V on Cu's site in amorphous Cu50Ta50, mean over sites by PBEsol on r2SCAN geometries (remark: not checked against measurements; a learned potential made the glass; only 2 sites gave a value) → substitution energy (against bulk V and bulk Cu) 0.24 eV
corundum (Al2O3), chromium at the aluminum position (Cr_Al), charge +1, spin 1, about C1 symmetry, nucleus: Al with 6 O at 1.83 to 2.01 Å, 2.83 Å from the atom with the most spin, mean of 2 alike by PBEsol on HSE06 geometries (remark: the sign means little, as η is near 1) → quadrupole coupling eQVzz/h of ²⁷Al -2.12 MHz
vanadium on W's site in free-standing monolayer WSi2N4 by rev-vdW-DF2 (remark: not checked against measurements) → formation energy when neutral (from bcc V and bcc W) -0.10 eV
HCOOH* on C2H5-precovered Ru(10-15), 5.9 C2H5 nm⁻², 1.35 nm² cell by rev-vdW-DF2 (remark: the layer rearranges into a higher form than its reference, and a lower one may exist; the layer has a lower arrangement that the search missed; the search may have missed a lower arrangement of the layer) → net Bader charge on the adsorbate -0.10 e, work function change on adsorption -0.29 eV, highest harmonic wavenumber of the adsorbate 3009 cm-1